Simulation summary

We ran PET-OMat-S (machine-learned potential) on Ni6PGaSn in P-6 and found that its bulk modulus is 157 GPa.
When rhombohedral Tl3NS3 in R3m is calculated with PET-MAD-S 1.6 (machine-learned potential), the bulk modulus is 21 GPa.
We ran PET-OMAD-S (machine-learned potential) on monoclinic Y9ScIn2N12 in C2/m and found that its bulk modulus is 165 GPa.
We ran DFT (PBEsol) on Li2CdGeO4 in Pmn21 and found that its bulk modulus is 80 GPa.
When HfSnS2Se2 in P2/m is calculated with MACE-MPA-0+D3(BJ) (machine-learned potential), the bulk modulus is 36 GPa.
As measured, S (orthorhombic, Fddd) has a bulk modulus of 7.7 GPa. When S in P3221 is calculated with PBE+D3(BJ), the bulk modulus is 16 GPa.
When monoclinic Mg2CdZnS2O2 in Pm is calculated with MACE-MPA-0 (machine-learned potential), the bulk modulus is 72 GPa.
When monoclinic In4Ga2P3SbAs2 in Cm is calculated with MACE-MPA-0 (machine-learned potential), the bulk modulus is 57 GPa.
We ran PET-OMat-S (machine-learned potential) on rhombohedral Cu3TaSeS3 in R3m and found that its bulk modulus is 37 GPa.
When TiMoCu2 in Pmn21 is calculated with MACE-MPA-0 (machine-learned potential), the bulk modulus is 154 GPa.
We ran DFT (PBE) on tetragonal HfSiO4 in I41/amd and found that its bulk modulus is 213 GPa.
We ran PET-OMat-S (machine-learned potential) on monoclinic ZnSnAsP in Cc and found that its bulk modulus is 58 GPa.
When monoclinic CoPtNi6Si8 in Pm is calculated with PET-OMat-S (machine-learned potential), the bulk modulus is 171 GPa.
When trigonal Sc2VN3 in P-3m1 is calculated with PET-OMat-S (machine-learned potential), the bulk modulus is 216 GPa.
When ilmenite NiTiO3 in R-3 is calculated with CHGNet 0.3.0 (machine-learned potential), the bulk modulus is 147 GPa.
We ran DFT (PBE) on CdZn3Se2Te2 in Cmm2 and found that its bulk modulus is 46 GPa.
When cubic CuGaAl in F-43m is calculated with PET-OMat-S (machine-learned potential), the bulk modulus is 85 GPa.
When rhombohedral In2CTe in R3m is calculated with DFT (PBE), the bulk modulus is 45 GPa.
We ran GFN1-xTB (tight binding) on rhombohedral SnSi6C7 in R3m and found that its bulk modulus is 201 GPa.
When orthorhombic FeNi4 in Immm is calculated with PET-OMat-S (machine-learned potential), the bulk modulus is 181 GPa.
We ran PET-OMAD-S (machine-learned potential) on orthorhombic HfZrNbN3 in Imm2 and found that its bulk modulus is 260 GPa.
We ran SevenNet-0 (machine-learned potential) on orthorhombic PtPdSi2 in Pmn21 and found that its bulk modulus is 153 GPa.
When Pb2MoWO8 in I-4 is calculated with DFT (PBEsol), the bulk modulus is 75 GPa.
We ran SevenNet-0 (machine-learned potential) on triclinic AsP3Nb4O16 in P1 and found that its bulk modulus is 50 GPa.
We ran MEAM (force field) on tetragonal CoCu2 in I4/mmm and found that its bulk modulus is 159 GPa.
We ran MACE-MPA-0 (machine-learned potential) on CoNiAl in P3m1 and found that its bulk modulus is 157 GPa.
When orthorhombic YRe2GeC in Cmcm is calculated with PET-OMat-S (machine-learned potential), the bulk modulus is 190 GPa.
We ran MACE-MPA-0 (machine-learned potential) on monoclinic Sb4PO4Cl in C2/m and found that its bulk modulus is 29 GPa.
When PbSnSTe in R3m is calculated with DFT (PBE), the bulk modulus is 34 GPa.
We ran DFT (PBEsol) on rhombohedral InGaO3 in R3c and found that its bulk modulus is 176 GPa.
We ran PET-OMAD-S (machine-learned potential) on rhombohedral In3Ga4P2As5 in R3m and found that its bulk modulus is 62 GPa.
We ran PET-MAD-S 1.6 (machine-learned potential) on orthorhombic In2GaAsSb2 in Imm2 and found that its bulk modulus is 56 GPa.